1. V_O–2H complex near the o-Hf0.5Zr0.5O2(100)/a-SiO2 interface, located 1.8 Å inside the orthorhombic Hf0.5Zr0.5O2 layer from interface 1: HISS (remark: one site in one model; the passivant doesn't stay bonded at the defect; the defect moves or rebonds away from this site; the same calculation in HSE06 missed its lab check) CTL (+4/0) relative to the o-Hf0.5Zr0.5O2 VBM 4.21 eV
2. amorphous Ga-Zn oxide (Ga:Zn = 5:1), Ga atom (with a share of the trapped electrons; neighbours O at 1.92, 1.98 and 2.09 Å; nearest metal Zn at 2.47 Å; 3.84 Å from the defect) at interstitial H (charge -1; as a hydroxyl; nearest metals Ga at 2.5 Å, Zn at 2.6 Å, Ga at 2.7 Å, Zn at 2.8 Å and Ga at 3.0 Å): DFT-r2SCAN (remark: not checked against measurements; a learned potential made the glass; metals trap two of the electrons; without the cell's charged background, about 0.2 eV higher per unit of positive charge; with the core hole its sign may differ) Ga 1s binding energy shift without final-state effects, relative to the Ga average in the defect-free film -0.17 eV, defect-induced initial-state shift in the Ga 1s binding energy of the same atom 0.09 eV
3. Ga substituting for Hf near the a-HfO2/a-InGaZnO4 interface, distance to interface 2 = 0.6 Å, in a-HfO2, O coordination number 8: TASK (remark: one site in one model; involves a charge at which the stack's own anions bond to each other; the same calculation in HSE06 missed its lab check) effective correlation energy U (negative for negative-U behavior), charge state 0 0.12 eV
4. the reaction Si3H8* → SiH3SiH2* + SiH3* on Si-terminated NbSi2(10-12) precovered with 7.8 CH3O per nm², 1.53 nm² cell: harmonic transition-state theory on rev-vdW-DF2 (remark: this method missed its lab check on clean surfaces' barriers; the surface itself rearranges; an adsorbed state may be short-lived; the layer rearranges into a higher form than its reference, and a lower one may exist; only an estimate, as no saddle converged) log10 of the reverse reaction rate per site in s⁻¹ at unit coverages and 300 °C 2.5
5. α-cristobalite SiO2(101) with 4.9 single silanols per nm², reaction O-WF5* + H2Se → O-WF4(SeH)* + HF (co-reactant's ligand exchange; following O-H* + WF6 → O-WF5* + HF; the grafted W is bonded to one O of the surface), 1.63 nm² cell: transition-state theory on HSE06-D3(BJ)//r2SCAN+rVV10 with a ωB97M-V cluster correction (remark: r2SCAN+rVV10 missed its lab check on barriers; a higher saddle may lie on the way) log10 of the first-order rate constant in s⁻¹ for barrier crossing from the adsorbed state at 300 °C -0.4, log10 of the first-order rate constant in s⁻¹ for barrier crossing from the adsorbed state at 400 °C 1.0
6. the gas-phase abstraction WH2Cp2 + O → WHCp2 + OH: transition-state theory with Eckart tunneling on r2SCAN-D4//ωB97X-D3(BJ) (remark: not checked against measurements; in ωB97M-V at 300 °C it's limited by collisions, so only an upper bound; the pair may lose H2 instead; overstated, as the saddle lies below the reactants; the pair may be trapped as a complex; strong spin-orbit coupling is left out) common logarithm of the high-pressure limiting rate coefficient in cm³ molecule⁻¹ s⁻¹ at 100 °C -9.2, common logarithm of the high-pressure limiting rate coefficient in cm³ molecule⁻¹ s⁻¹ at 200 °C -9.2, common logarithm of the high-pressure limiting rate coefficient in cm³ molecule⁻¹ s⁻¹ at 300 °C -9.2, common logarithm of the high-pressure limiting rate coefficient in cm³ molecule⁻¹ s⁻¹ at 400 °C -9.1
7. amorphous InZnO_x (In/Zn = 1/5), O atom (neighbours Zn at 1.97 Å (which has 4 O), Zn at 1.99 Å (4 O), Zn at 2.01 Å (4 O), Zn at 2.03 Å (4 O)), undefected host, quenched structure no. 3, broadening width 1 eV, energies corrected to reproduce the experimental peak in ZnO: r2SCAN with a full core hole (remark: not checked against measurements; a learned potential made the glass) absolute height of the 1st of 2 peaks in the oxygen K-edge absorption spectrum 0.91 Mb, σ_peak (O K-edge, 2nd of 2 peaks) 1.49 Mb
8. Ar-doped Σ7 (21-30)[0001] symmetric tilt grain boundary of hcp Ru, solute coverage of one atom per 0.61 nm²: DFT-PBEsol (remark: only its sign in r2SCAN was checked against measurements; the host has moments that may be an artifact) Rice-Wang change in cleavage work per impurity atom (negative when embrittling), impurity left in place on cleavage -4.68 eV